{"compound": "Ga3HHf3Ti2", "space_group": "P6_3/mcm", "method": "DFT (r2SCAN)", "maximum atomic magnetic moment μ_max [Bohr magnetons]": 0.52, "magnetization [T]": 0.00, "Fermi-level spin polarization magnitude [%]": 0.0, "ferromagnetic stabilization energy relative to the lowest competing magnetic order [meV per magnetic atom]": -8}
{"compound": "ClNbO5W", "space_group": "Pm", "method": "r2SCAN+rVV10", "density ρ [g/cm^3]": 5.20, "decomposition energy (negative if stable) [meV per atom]": 67, "cohesive energy Ec [eV per atom]": 6.18}
{"compound": "cubic perovskite cesium calcium chloride", "space_group": "Pm-3m", "method": "DFT (r2SCAN)", "formation energy per atom [eV per atom]": -2.62}
{"compound": "CaPt2O4", "space_group": "P42/mmc", "method": "r2SCAN, for the best-conducting or the mean polarisation", "Epl of the lowest plasmon mode (best-conducting or average polarization) [eV]": 2.56}
{"compound": "Mg2Th", "space_group": "P6_3/mmc", "method": "isotropic Eliashberg theory in PBEsol", "superconducting critical temperature Tc from the isotropic Eliashberg equations [K]": 3.1}
{"compound": "zirconium monoiodide (ZrI)", "space_group": "R-3m", "method": "r2SCAN+rVV10", "formation energy per atom [eV per atom]": -0.74}
{"compound": "AsBeNi", "space_group": "F-43m", "method": "DFT (r2SCAN)", "formation energy per atom [eV per atom]": -0.27}
{"compound": "Sb3SiTh5", "space_group": "C2/m", "method": "r2SCAN+rVV10", "formation energy per atom [eV per atom]": -0.87}
{"compound": "Ba3CuSb3Zn", "space_group": "Amm2", "method": "DFT (r2SCAN)", "total magnetic moment per atom [Bohr magnetons per atom]": 0.00}
{"compound": "Cs2F6IrTl", "space_group": "Fm-3m", "method": "hybrid DFT (HSE06)", "computed minimum direct energy gap [eV]": 4.22}
{"compound": "C2Na2Pt", "space_group": "P-3m1", "method": "r2SCAN+rVV10", "formation energy per atom [eV per atom]": -0.09}
{"compound": "Br2PbSe6", "space_group": "C2/m", "method": "r2SCAN+rVV10", "volume [Å³/atom]": 30.5}
{"compound": "Cu4Li7Si4", "space_group": "P-43m", "method": "DFT (r2SCAN)", "computed energy band gap [eV]": 0.00}
{"compound": "Ge2RuY2", "space_group": "C2/m", "system": "wavelength: 633, thickness: 10", "method": "DFT (r2SCAN)", "lowest of the three principal plasma energies [eV]": 1.71, "ωp,mid/ωp,max (principal values)": 0.90, "spectral reflectance at 633 nm [%]": 46, "Q_LSP (−ε′/ε″) at 633 nm": 0.00, "L*": 72, "color coordinate a*": 3}
{"compound": "barium diselenide (BaSe2)", "space_group": "C2/c", "method": "r2SCAN+rVV10", "total magnetic moment per atom [Bohr magnetons per atom]": 0.00}
{"compound": "BeMoRu2", "space_group": "Fm-3m", "method": "DFT (PBEsol)", "logarithmically averaged phonon energy ħω_log [meV]": 21.1, "product λ⟨ω²⟩ of EPC constant and mean square phonon frequency [meV²]": 135}
{"compound": "BST50 (BaSrTi2O6)", "space_group": "R3m", "method": "DD-RSH-CAM with spin-orbit coupling", "offset of the lowest direct gap above the band gap calculated with DD-RSH-CAM [eV]": 0.00}
{"compound": "Au3K3P2", "space_group": "R-3m", "method": "DFT (PBEsol)", "total magnetic moment per atom [Bohr magnetons per atom]": 0.00}
{"compound": "CrLiS4Ti", "space_group": "P2/m", "method": "r2SCAN+rVV10, averaged at 300 K", "average hole effective mass [m_0]": 0.56}
{"compound": "Bi2LaLi3", "space_group": "P-3m1", "method": "hybrid DFT (HSE06)", "computed minimum direct energy gap [eV]": 1.08}
{"compound": "fcc ruthenium monohydride", "method": "DFT (PBEsol)", "superconducting coherence length in the clean limit [nm]": 270, "product λ⟨ω²⟩ of EPC constant and mean square phonon frequency [meV²]": 779, "superconducting gap anisotropy on the Fermi surface [%]": 50, "London penetration depth λL in the clean limit [nm]": 28, "logarithmically averaged phonon energy ħω_log [meV]": 26.1}
{"compound": "DyMgPb", "space_group": "I4/mmm", "method": "DFT (r2SCAN)", "volume [Å³/atom]": 26.1}
{"compound": "CS3Sc4", "space_group": "R-3m", "method": "DFT (r2SCAN)", "computed energy band gap [eV]": 0.00}
{"compound": "FH3N", "space_group": "R-3m", "method": "rev-vdW-DF2", "volume [Å³/atom]": 8.2}